Calculated properties

compound & space group & theory & result \\
\hline
rhombohedral Cd3Ge4Te7 & R3, #146 & r2SCAN+rVV10 & calculated electronic band gap 0.00 eV \\
tetragonal K3BaMgPt & P4/nmm, #129 & r²SCAN & formation energy per atom -0.35 eV atom⁻¹ \\
rhombohedral BaGe2Te2F2 & R3m, #160 & r2SCAN+rVV10 & net magnetization 0.00 μB per atom \\
PbHfF6 & R-3 & HSE06 & calculated minimum direct band gap 7.12 eV \\
orthorhombic silver(I,III) oxide & Cccm, #66 & r2SCAN, from the optical spectrum & conduction-electron plasma energy 2.97 eV \\
trigonal K3HBr2 & P-3m1, #164 & r2SCAN+rVV10 & net magnetization 0.00 μB per atom \\
orthorhombic BaAgInBi & Cmcm, #63 & r²SCAN & calculated electronic band gap 0.00 eV \\
Ag2CuTaSe4 & P-42m & PBE & largest principal effective mass of holes 2.86 m0; hole density-of-states effective mass 1.21 m0; energy separation between the highest and second-highest valence bands at the VBM k-point 0.09 eV; minimum VB1–VB2 splitting over states near the VBM 0.03 eV \\